Formula & Symmetry & Case & Method & Remark & Net spin on all the Al atoms [electrons] & Net spin on all the Cl atoms [electrons] & Net spin on all the F atoms [electrons] & Net spin on all the O atoms [electrons] \\
\hline
alpha-Al2O3 & R-3c & Cl on O's site next to F on O's site, charge -1, spin 1/2, about C1 symmetry & r2SCAN on HSE06 geometries & this charge is never the stable one & 0.69 & 0.02 & 0.05 & 0.24 \\